DFT results

With r²SCAN, we obtain for AlB₄N₄P [R3m, #160] an enthalpy of formation of -0.74 eV per atom.